unsupported 5-cation-layer Hf0.5Zr0.5O2 (-111) slab cleaved from the monoclinic P21/c phase, Hf and Zr ordered in alternating planes, 2 × (O → NH) per face per 44 Å² surface cell
functional: r2SCAN+rVV10
remark: not checked against measurements
mean d(M–O_4c) at the surface: 2.19 Å
average Bader charge of 4-fold coordinated surface O: -1.36 e